Ti4TaFe in C2/m by r2SCAN with spin–orbit coupling => orbital moment μ_L of Ta for b-axis magnetisation 0.002 μ_B, orbital moment μ_L of Fe for b-axis magnetisation 0.019 μ_B, Ta orbital magnetic moment (spin quantization axis along [1 0 0.35]) 0.002 μ_B, Fe orbital magnetic moment (spin quantization axis along [1 0 0.35]) 0.022 μ_B
Mg2CrBr6 in C2/m by r2SCAN with spin–orbit coupling => Cr orbital moment for magnetization along [301] 0.013 μ_B, orbital moment μ_L of Cr for b-axis magnetisation -0.005 μ_B
TiMnPt2 in P4/mmm by r2SCAN with spin–orbit coupling => Ti orbital magnetic moment (spin quantization axis along c) -0.012 μ_B, Mn orbital magnetic moment (spin quantization axis along c) 0.028 μ_B, Pt orbital magnetic moment (spin quantization axis along c) 0.032 μ_B, orbital magnetic moment of titanium with spins along the a axis -0.030 μ_B, orbital magnetic moment of manganese with spins along the a axis 0.016 μ_B, orbital magnetic moment of platinum with spins along the a axis 0.030 μ_B
Cu2MnGeTe4 in I-42m by r2SCAN with spin–orbit coupling => Mn orbital magnetic moment (spin quantization axis along [0 −0.09 1]) 0.030 μ_B, orbital magnetic moment of manganese with spins along the a axis 0.021 μ_B
Ni4Pd5Pt2 in C2/m by r2SCAN with spin–orbit coupling => Pt orbital magnetic moment (spin quantization axis along [1 0 −0.14]) 0.119 μ_B
FeRh5 in C2/m by r2SCAN with spin–orbit coupling => Fe orbital magnetic moment (spin quantization axis along [0.15 0 1]) 0.069 μ_B, Fe orbital magnetic moment (spin quantization axis along [1 0 −0.45]) 0.057 μ_B
MoCoNi3 in Cm by r2SCAN with spin–orbit coupling => Mo orbital magnetic moment (spin quantization axis along [0.07 0 1]) 0.004 μ_B, Co orbital magnetic moment (spin quantization axis along [0.07 0 1]) 0.068 μ_B, Mo orbital magnetic moment (spin quantization axis along [1 0 0.91]) 0.005 μ_B, Co orbital magnetic moment (spin quantization axis along [1 0 0.91]) 0.072 μ_B
FeNi6Rh2 in C2/m by r2SCAN with spin–orbit coupling => Fe orbital magnetic moment (spin quantization axis along [0.72 0 1]) 0.058 μ_B, Rh orbital magnetic moment (spin quantization axis along [0.72 0 1]) 0.052 μ_B, orbital moment μ_L of Fe for b-axis magnetisation 0.054 μ_B, orbital moment μ_L of Rh for b-axis magnetisation 0.049 μ_B
MnH2Cl4 in C2/m by r2SCAN with spin–orbit coupling => orbital moment μ_L of Mn for b-axis magnetisation 0.004 μ_B, Mn orbital magnetic moment (spin quantization axis along [−0.58 0 1]) 0.005 μ_B
MnScSe3 in R-3 by r2SCAN with spin–orbit coupling => Mn orbital magnetic moment (spin quantization axis along c) 0.020 μ_B, Se orbital magnetic moment (spin quantization axis along c) 0.014 μ_B, orbital magnetic moment of manganese with spins along the a axis 0.022 μ_B, orbital magnetic moment of selenium with spins along the a axis 0.015 μ_B
MnPd3Cu4 in I4/mmm by r2SCAN with spin–orbit coupling => Mn orbital magnetic moment (spin quantization axis along c) 0.010 μ_B, orbital magnetic moment of manganese with spins along the a axis 0.011 μ_B
HfCr2CP in Cmcm by r2SCAN with spin–orbit coupling => Hf orbital magnetic moment (spin quantization axis along [0 1 0.19]) -0.004 μ_B, Cr orbital magnetic moment (spin quantization axis along [0 1 0.19]) 0.004 μ_B, Hf orbital magnetic moment (spin quantization axis along [0 −0.08 1]) -0.002 μ_B, Cr orbital magnetic moment (spin quantization axis along [0 −0.08 1]) 0.001 μ_B